Simulation summary

At the PBEsol level, Zr$_4$SiC (Imma, orthorhombic) (under biaxial strain of +1.6% in the (001) plane) shows a mean density of states in a window of roughly ±0.4 eV centred on E$_F$ of 0.643 states/eV per atom, a strain energy per atom of 3.501 meV atom⁻¹ and a direction-averaged in-plane stress σ$_{ip}$ (positive for tension) of 1.829 GPa.